Computed values

* Hf7O8N4 (space group P-1): r²SCAN net spin moment 0.00 μ_B/atom
* rhombohedral B2 Ca1 Mn1 O6 (space group R-3): HSE06 volume per atom 10.0 A^3/atom
* Hf2GeN4 (space group Fd-3m): GGA-PBEsol net spin moment 0.00 μ_B/atom
* CuC12As4N12F31 (space group P1), (1-10) surface: r2SCAN+rVV10 (remark: perhaps lowered by a distortion) surface energy γ 0.22 J m-2
* orthorhombic LaYO3 (space group Pnma), interstitial K: r2SCAN, against HSE06's band edges donor CTL below the CB minimum 1.27 eV, energy of the defect's acceptor level (E<sub>VBM</sub> = 0) 5.04 eV, distance of the deepest charge transition level from the closer band edge 1.27 eV
* tetragonal Sb1 Ti1 Zn1 (space group P4/nmm): r²SCAN modulus of rigidity (G) 52 GPa, Young's modulus E 131 GPa
* Pt5Cd3 (space group I4/mmm): r²SCAN modulus of rigidity (G) 50 GPa, Young's modulus E 137 GPa
* cubic Au6 Li1 Ni1(111) surface (space group Fm-3m): r²SCAN (remark: on the NiAu3 side of (111), next to Au and Ni) r2SCAN H<sub>2</sub>* dissociation barrier 0.32 eV, DFT-r2SCAN transition-state energy for bond cleavage in H<sub>2</sub> -0.12 eV, r2SCAN dissociative adsorption energy of H<sub>2</sub> (adjacent fragments) -0.32 eV